formula & symmetry & case & theory & remark & semilocal ionization energy [eV] & E$_{vac}$ − E$_{CBM}$ (semilocal DFT) [eV] \\
\hline
(0001)-oriented BeGe$_{3}$N$_{3}$F$_{5}$ surface & P$\bar{3}$1m & - & r2SCAN+rVV10 & - & 10.79 & 9.76 \\
(100)-oriented Li$_{2}$CdSnS$_{4}$ surface & C2/m & - & r2SCAN+rVV10 & about 0.7 eV more on a face of like energy & 5.91 & 3.99 \\
W3Mo2O15 & Pnma & (100) surface & r2SCAN+rVV10 & - & 8.04 & 6.17 \\
(010)-oriented Ca$_{2}$ErTaO$_{6}$ surface & Pc & against: GaAs & r²SCAN & 4f levels left out & 6.47 & 1.46 \\
(001)-oriented In$_{2}$(NH$_{2}$)S$_{2}$Cl surface & Pmmn & - & r2SCAN+rVV10 & - & 6.66 & 4.90 \\
(001)-oriented vanadyl arsenate surface & P4/n & - & r2SCAN+rVV10 & - & 9.10 & 6.75 \\
(0001)-oriented Ca$_{4}$Cd$_{5}$O$_{8}$(OH)F surface & P$\bar{3}$m1 & - & r2SCAN+rVV10 & - & 6.72 & 5.33 \\
CaTh2N3F & R-3m & (0001) surface & r2SCAN+rVV10 & - & 3.02 & 1.42 \\
(010)-oriented AuGaS$_{2}$ surface & Ibam & - & r2SCAN+rVV10 & - & 4.98 & 4.22 \\
(001)-oriented Li$_{2}$(NH$_{3}$)$_{2}$Te surface & C2/m & - & r2SCAN+rVV10 & - & 2.93 & 0.30 \\
(0001)-oriented InGaSeS$_{2}$ surface & R$\bar{3}$m & - & r2SCAN+rVV10 & about 1.8 eV more on a face of like energy & 5.45 & 3.90 \\
(10$\bar{1}$0)-oriented Rb$_{3}$Ho$_{2}$I$_{9}$ surface & P6$_{3}$/m & - & r2SCAN+rVV10 & 4f levels left out & 5.63 & 2.28 \\
Ca3GeO4(O2) & Pnma & (100) surface & r2SCAN+rVV10 & - & 3.31 & -0.50 \\
TiSnO2F4 & P-1 & (001) surface & r2SCAN+rVV10 & - & 10.22 & 6.20 \\
(001)-oriented Cs$_{3}$Li$_{2}$SiAs$_{3}$ surface & C2/m & - & r2SCAN+rVV10 & - & 1.48 & -0.04 \\
(001)-oriented double perovskite Ca$_{2}$GaTaO$_{6}$ surface & - & against: SiC & r²SCAN & from the mean of two faces 2.0 eV apart; about 1.8 eV more on a face of like energy & 5.97 & 1.02 \\
(10$\bar{1}$4)-oriented KYTe$_{2}$ surface & R$\bar{3}$m & - & r2SCAN+rVV10 & - & 4.73 & 3.14 \\
Cs2NaGaAs2 & Ibam & (100) surface & r2SCAN+rVV10 & - & 2.22 & 0.66 \\
(100)-oriented zircon scandium orthovanadate surface & - & - & r2SCAN+rVV10 & - & 8.24 & 5.23 \\
(11$\bar{2}$0)-oriented rhombohedral Ba$_{2}$BiSbO$_{6}$ surface & - & - & r²SCAN & - & 5.16 & 2.82 \\
InBrCl2 & Fddd & (111) surface & r2SCAN+rVV10 & - & 8.29 & 4.76 \\
(010)-oriented Ba$_{12}$Ga$_{3}$AlTe$_{2}$O$_{24}$ surface & Amm2 & - & r2SCAN+rVV10 & - & 3.22 & 0.28 \\
SnO(SeO4) & C2/c & (110) surface & r2SCAN+rVV10 & - & 9.43 & 6.81 \\
calcium metaborate(I) & - & (001) slab & r2SCAN+rVV10 & - & 6.49 & 0.52 \\